Calculated properties

Within BEEF-vdW, a (110)-oriented surface of Cu2Au3 (space group I4/mmm, #139) (6.0 Å thick film) is found to have a work function φ of 5.16 eV. Within PBEsol+D4, a (100)-oriented surface of Al4Ca (space group I4/mmm, #139) (6.4 Å thick film) is found to have a work function φ of 4.13 eV. A (110)-oriented surface of Pd2MoGe3 (space group Pmc21, #26) (10.0 Å thick film) was studied in HSE12s, where its work function φ equals 4.68 eV. The (110) surface of CaScZnGa (space group F-43m) (9.7 Å film) was studied in DFT (LDA), where its work function φ equals 2.64 eV. A (001)-oriented surface of NbTa2C3 (space group Cmcm, #63) (8.9 Å thick film) was studied in DFT (LDA), where its work function φ equals 3.99 eV. A (001) film of RuNb2 (thickness t ≈ 10 Å) was studied in DFT (LDA), where its work function φ equals 4.31 eV. Within DFT (LDA), a (100)-oriented surface of SnCuBa (space group P4/nmm, #129) (9.4 Å thick film) is found to have a work function φ of 2.55 eV. A (110)-oriented surface of Pt3Si (space group C2/m, #12) (9.1 Å thick film) was studied in DFT-HSE06, where its work function φ equals 5.43 eV. A (11-20)-oriented surface of In3CuCo (space group P3m1, #156) (6.6 Å thick film) was studied in DFT-PBEsol, where its work function φ equals 4.42 eV. A (100)-oriented surface of GaAuMg2Sr (space group I4mm, #107) (8.9 Å thick film) was studied in DFT-PBEsol, where its work function φ equals 3.45 eV. A (11-20)-oriented surface of Al3NiCoRh (space group P3m1, #156) (8.2 Å thick film) was studied in DFT-PBEsol, where its work function φ equals 4.94 eV. A (110)-oriented surface of CuPdHf2 (space group P4/mmm, #123) (4.6 Å thick film) was studied in HISS, where its work function φ equals 4.10 eV. A (110) film of InAgPtSc (ca. 12 Å thick, outermost silver exchanged for lithium) was studied in MS0, where its work function φ equals 3.19 eV. Within r2SCAN+D3(BJ)-ATM+SOC, a (010)-oriented surface of Al5CuPtSr (space group Imm2, #44) (10.9 Å thick film) is found to have a work function φ of 3.94 eV. Within r2SCAN+D3(BJ), a (110)-oriented surface of CuSrGe (space group I41md, #109) (4.6 Å thick film) is found to have a work function φ of 2.54 eV. A (100)-oriented surface of SnPdAu2 (space group I-4m2, #119) (8.2 Å thick film) was studied in DFT-HSE06, where its work function φ equals 4.66 eV.